First-principles data

Compound	Space group	Functional	Result
SrPd4Ga2Al	R-3m	r²SCAN	real relative permittivity (n² − k²) at 633 nm -9.6; imaginary part of the dielectric function at 633 nm 9.7
ErTl3	Pm-3m, No. 221	r²SCAN	elastic stiffness C11 71.3 GPa; elastic stiffness C12 48.1 GPa; elastic stiffness C44 20.6 GPa
V3WRu2	Cmmm, No. 65	r²SCAN	shear modulus G 121 GPa; elastic modulus 315 GPa; Poisson's ratio (μ) 0.30; ρ 10.9 g/cm3; B 269 GPa; universal anisotropic index 0.10
Ba2Lu(BO3)2Cl	P21/m	r²SCAN	absolute value of eQV_zz/h at the chlorine nucleus 2.57 MHz; maximum chlorine nuclear quadrupole resonance (NQR) frequency 1.41 MHz
CaNi2SiP	P4/nmm, No. 129	r²SCAN	imaginary part of the interband dielectric function at 3 eV 6.7; imaginary part of the interband dielectric function at 5 eV 7.8
Na3Ca3GaP4	P63mc, No. 186	r²SCAN	average electron effective mass 0.40 m_0
La2AlSn	Amm2, No. 38	r²SCAN	imaginary part of the interband dielectric function at 3 eV 12; imaginary part of the interband dielectric function at 5 eV 8.8
Rb3InSb2	Ibam, No. 72	r²SCAN+rVV10	m_e* along a 0.15 m_0; effective electron mass in the c direction 0.17 m_0; electron effective mass along [010] 0.19 m_0
CaZn2Sn2	P4/nmm, No. 129	r²SCAN	mean Bader effective charge Q_B of Ca 1.44 e; mean Bader effective charge Q_B of Zn -0.12 e; mean Bader effective charge Q_B of Sn -0.60 e
full-Heusler Fe2VGa	-	r²SCAN	real relative permittivity (n² − k²) at 633 nm 8.6; imaginary part of the dielectric function at 633 nm 21
La3Sc2Se7	C2/m, No. 12	r²SCAN+rVV10	cell volume per atom 26 Å³ per atom
Cr4MnAl	P4/mmm	r²SCAN	saturation magnetisation μ_0M_s 0.57 T; spin polarisation P(E_F) 47 %